Simulation summary

The H_i defect in β-MgPd3 was studied in r2SCAN, where its binding energy of one added H atom equals 0.42 eV, its volume that one added H atom takes up equals 2.8 Å³ and its change of the cell's net moment with one H atom added equals 0.00 μB.

Within BEEF-vdW, interstitial H in Sc4MgNi2Pd2 (I4/mmm) is found to have a binding energy of one added H atom of 0.85 eV, a volume that one added H atom takes up of 1.3 Å³ and a change of the cell's net moment with one H atom added of 0.00 μB.

Within r2SCAN, the H_i defect in orthorhombic ruthenium osmium boride Ru2Os10B15 (Cmcm, No. 63) is found to have a binding energy of one added H atom of -1.48 eV, a volume that one added H atom takes up of 3.3 Å³ and a change of the cell's net moment with one H atom added of 0.00 μB.

Within r2SCAN, interstitial H in ScMnCoSi2 (I-4m2) is found to have a binding energy of one added H atom of -0.50 eV, a volume that one added H atom takes up of 3.0 Å³ and a change of the cell's net moment with one H atom added of 0.93 μB.

Within PBEsol, the H_i defect in tetragonal La-Th-Ni compound LaThNi4 (P4/nmm, No. 129) is found to have a binding energy of one added H atom of 0.79 eV, a volume that one added H atom takes up of 7.9 Å³ and a change of the cell's net moment with one H atom added of 0.00 μB.

The H_i defect in bct erbium rhodium boride was studied in r2SCAN (remark: 4f moments left out), where its binding energy of one added H atom equals -0.78 eV, its volume that one added H atom takes up equals 3.4 Å³ and its change of the cell's net moment with one H atom added equals 0.00 μB.

Within r2SCAN, the H_i defect in tetragonal Lu-Zr-Pd compound Lu3Zr4Pd8 (I4/mmm, No. 139) is found to have a binding energy of one added H atom of 1.04 eV, a volume that one added H atom takes up of 2.2 Å³ and a change of the cell's net moment with one H atom added of 0.00 μB.

The H_i defect in orthorhombic Lu-Pt compound Lu3Pt (Pnma, No. 62) was studied in r2SCAN, where its binding energy of one added H atom equals 0.92 eV, its volume that one added H atom takes up equals 4.3 Å³ and its change of the cell's net moment with one H atom added equals -0.31 μB.

Interstitial H in Ir7Al (Fm-3m) was studied in PBEsol, where its binding energy of one added H atom equals -0.51 eV, its volume that one added H atom takes up equals 2.6 Å³ and its change of the cell's net moment with one H atom added equals 0.00 μB.

The H_i defect in tetragonal dysprosium cobalt germanide DyCoGe3 (I4mm, No. 107) was studied in r2SCAN (remark: 4f moments left out), where its binding energy of one added H atom equals -0.61 eV, its volume that one added H atom takes up equals 3.6 Å³ and its change of the cell's net moment with one H atom added equals 0.00 μB.

Within r2SCAN, interstitial H in Lu3Pd (Pnma) is found to have a binding energy of one added H atom of 0.94 eV, a volume that one added H atom takes up of 2.8 Å³ and a change of the cell's net moment with one H atom added of -0.90 μB.

Within r2SCAN, interstitial H in NiCuAl2 (P4/mmm) is found to have a binding energy of one added H atom of -0.92 eV, a volume that one added H atom takes up of 3.3 Å³ and a change of the cell's net moment with one H atom added of 0.00 μB.

The H_i defect in rhombohedral Ca-Pd compound Ca3Pd2 (R-3, No. 148) was studied in r2SCAN, where its binding energy of one added H atom equals 0.67 eV, its volume that one added H atom takes up equals -7.8 Å³ and its change of the cell's net moment with one H atom added equals 0.00 μB.

Within r2SCAN, the H_i defect in rhombohedral lutetium uranium zirconium carbide LuU2Zr2C5 (R-3m, No. 166) is found to have a binding energy of one added H atom of -0.13 eV, a volume that one added H atom takes up of -0.2 Å³ and a change of the cell's net moment with one H atom added of 1.04 μB.

Within r2SCAN, the H_i defect in orthorhombic lutetium osmium boride LuOsB4 (Cmmm, No. 65) is found to have a binding energy of one added H atom of -1.31 eV, a volume that one added H atom takes up of 2.7 Å³ and a change of the cell's net moment with one H atom added of 0.00 μB.

Within r2SCAN, the H_i defect in tetragonal Tm-Pd-Pb compound Tm2Pd2Pb (P4/mbm, No. 127) (remark: 4f moments left out) is found to have a binding energy of one added H atom of 0.20 eV, a volume that one added H atom takes up of 2.4 Å³ and a change of the cell's net moment with one H atom added of 0.00 μB.

The H_i defect in orthorhombic lutetium nickel boride LuNiB4 (Cmmm, No. 65) was studied in r2SCAN, where its binding energy of one added H atom equals -1.10 eV, its volume that one added H atom takes up equals 2.4 Å³ and its change of the cell's net moment with one H atom added equals 0.00 μB.

Within r2SCAN, the H_i defect in hexagonal Ba-Co-Al compound BaCo2Al9 (P6/mmm, No. 191) is found to have a binding energy of one added H atom of -0.01 eV, a volume that one added H atom takes up of 2.2 Å³ and a change of the cell's net moment with one H atom added of 0.00 μB.

Within r2SCAN, the H_i defect in orthorhombic Co-Ni-Al compound Co2NiAl3 (Cmcm, No. 63) is found to have a binding energy of one added H atom of -0.61 eV, a volume that one added H atom takes up of 3.6 Å³ and a change of the cell's net moment with one H atom added of 0.66 μB.

Within r2SCAN, the H_i defect in tetragonal lutetium nickel silicide LuNiSi3 (I4mm, No. 107) is found to have a binding energy of one added H atom of -1.02 eV, a volume that one added H atom takes up of 5.1 Å³ and a change of the cell's net moment with one H atom added of 0.00 μB.

Interstitial H in ZrIr3B4 (P63/m) was studied in r2SCAN, where its binding energy of one added H atom equals -1.59 eV, its volume that one added H atom takes up equals 4.5 Å³ and its change of the cell's net moment with one H atom added equals 0.00 μB.

Within r2SCAN, the H_i defect in tetragonal Hf-Ni-Ga compound HfNiGa2 (I4mm, No. 107) is found to have a binding energy of one added H atom of -0.19 eV, a volume that one added H atom takes up of 2.9 Å³ and a change of the cell's net moment with one H atom added of 0.00 μB.

Interstitial H in Os3IrB4 (P-6m2) was studied in r2SCAN, where its binding energy of one added H atom equals -1.35 eV, its volume that one added H atom takes up equals 3.2 Å³ and its change of the cell's net moment with one H atom added equals 0.00 μB.

The H_i defect in tetragonal uranium iridium silicide UIr2Si2 (I4/mmm, No. 139) was studied in r2SCAN, where its binding energy of one added H atom equals -0.77 eV, its volume that one added H atom takes up equals 2.1 Å³ and its change of the cell's net moment with one H atom added equals 0.09 μB.

The H_i defect in tetragonal Y-Ni-Cd-Sn compound Y4Ni2CdSn (I4/mcm, No. 140) was studied in BEEF-vdW, where its binding energy of one added H atom equals 0.61 eV, its volume that one added H atom takes up equals -3.0 Å³ and its change of the cell's net moment with one H atom added equals 0.00 μB.

Within r2SCAN, the H_i defect in tetragonal Sc-Cu compound ScCu2 (I4/mmm, No. 139) is found to have a binding energy of one added H atom of 0.38 eV, a volume that one added H atom takes up of 2.1 Å³ and a change of the cell's net moment with one H atom added of 0.00 μB.

Within PBE, the H_i defect in L10 FeNi is found to have a binding energy of one added H atom of -0.09 eV, a volume that one added H atom takes up of 2.0 Å³, a change of the cell's net moment with one H atom added of 0.01 μB and a net moment lost on adding one H atom of -0.01 μB.

Within r2SCAN, interstitial H in Pr4Y5Pt6 (R3) (remark: 4f moments left out) is found to have a binding energy of one added H atom of 0.95 eV, a volume that one added H atom takes up of -2.6 Å³ and a change of the cell's net moment with one H atom added of 0.00 μB.

Within r2SCAN, the H_i defect in Heusler Rh2MnGe (Fm-3m, No. 225) is found to have a binding energy of one added H atom of -1.04 eV, a volume that one added H atom takes up of 4.0 Å³ and a change of the cell's net moment with one H atom added of -2.16 μB.

The H_i defect in L12 erbium trialuminide was studied in r2SCAN (remark: 4f moments left out), where its binding energy of one added H atom equals -0.54 eV, its volume that one added H atom takes up equals 3.9 Å³ and its change of the cell's net moment with one H atom added equals 0.00 μB.

The H_i defect in chalcopyrite BeCN2 was studied in r2SCAN, where its binding energy of one added H atom equals -2.41 eV, its volume that one added H atom takes up equals 6.8 Å³ and its change of the cell's net moment with one H atom added equals 0.99 μB.

The H_i defect in tetragonal Tc2Al2GeSi (P4mm, No. 99) was studied in r2SCAN, where its binding energy of one added H atom equals -1.13 eV, its volume that one added H atom takes up equals 3.0 Å³ and its change of the cell's net moment with one H atom added equals 0.00 μB.